Simulation summary

Calculations on SrGaCmO₄ in #107 with r²SCAN yield an electron DOS mass mde of 1.0 mₑ, a conduction-band effective DOS at 300 K of 2.6e+19 cm⁻³, a CB1–CB2 separation within the CBM spin channel of 0.36 eV, a hole mass of 2.4 mₑ, a m*_DOS,h of 5.5 mₑ and a 300 K effective density of valence-band states NV of 3.2e+20 cm⁻³.
Calculations on K₂HfBr₄Cl₂ in #12 with r²SCAN+rVV10 yield a band center ε_3p − E_VBM of occupied Cl states of -1.97 eV.
Calculations on zinkosite (ZnSO₄) with r²SCAN yield a bulk modulus divided by modulus of rigidity of 2.06, a compressional wave velocity of 5.82 km s⁻¹, a shear sound velocity of 3.16 km s⁻¹, an average speed of sound of 3.52 km s⁻¹, a Debye temp. of 466 K and a minimum phonon thermal conductivity of 1.3 W m⁻¹ K⁻¹.
Calculations on YbPdPb in #189 with r²SCAN yield a wavelength of the reflectance dip of 400 nm and a reflectivity at the bottom of the spectral dip of 42 %.